crystal, symmetry, method, heat of formation [eV/atom]
KNiP₃O₉, R3, r2SCAN+U+rVV10, -2.3
Ca2Pb2MgSnTe6, C2/m, r2SCAN+rVV10, -1.0